Simulation summary

* marcasite-type OsTe₂, Se substitutional on Te (SeTe), at the defect's most favorable μ limit: r2SCAN with HSE06 band edges E_form (E_F at midgap) 0.31 eV
* beta-Si₃N₄ (P6₃/m), B-H pair (B_Si–Hᵢ): DFT-HSE06 net spin moment at charge 0 0 μB, net spin moment at charge -2 0 μB
* bixbyite Sc₂O₃, Na in an interstitial position (Naᵢ): r2SCAN with HSE06 band edges (remark: further charges may be stable) unpaired-spin count for q = +1 0.00, unpaired-spin count for q = 0 1
* Sr₀.₇Ca₁.₃CuO₃ (Immm), random solid solution: DFT-r2SCAN ΔH_mix 14.1 meV atom⁻¹, symmetric Margules parameter W 0.186 eV per shared site, net spin magnetization 0.00 μB/atom, density ρ 4.74 g/cm^3, excess volume relative to Vegard's law 0.2 %
* (101̄2)-oriented PbHgSr surface (P6₃mc), Pb termination above Hg and 2 Sr: DFT-r2SCAN work function Φ 3.6 eV
* Ga₂AgAsSe₂ (I4̄m2), As vacancy (VAs), at the defect's most favorable μ limit: r2SCAN+rVV10 with HSE06 band edges (remark: further charges may be stable) E_form (E_F at midgap) 3.03 eV
* (011̄)-oriented Ti₁₀BaO₂₀ surface (P1̄), Ba termination above 5 O: r2SCAN+U surface energy σ 0.7 J/m^2
* (112̄0)-oriented SrGa₃B₄O₁₂ surface (R32), O termination above 2 O and Ga and, on the other side, 4 O termination above 2 Ga: DFT-r2SCAN avg. surface energy γ_s 1.05 J/m^2, mean tensile surface stress τ (in-plane average) 2.5 N/m
* antiperovskite InLa₃N, neutral La vacancy (VLa), La-rich limit: r2SCAN+rVV10 defect formation energy without geometry optimisation 3.33 eV
* huntite-type YGa3(BO3)4 (R32), (01-12) surface, ending in O over YBO (out of YGaB2O2) and O and, on the other side, ending in O over GaBO (out of YGaB2O2), O and O: DFT-r2SCAN avg. surface energy γ_s 1.12 J/m^2, filled surface-state level above E_v 0.71 eV, offset of the empty surface band minimum below the bulk CBM 1.46 eV, mean tensile surface stress τ (in-plane average) 1.1 N/m
* Be₂PN₃ (Cmc2₁), H in an interstitial position (Hᵢ): DFT-HSE06 (+/−) transition level above the valence band 4.01 eV, (+/−) transition level below the conduction band 2.32 eV
* Gd3Ir (Pnma), (001) surface, ending in 2 Gd over Gd: DFT-r2SCAN surface energy σ 1.2 J/m^2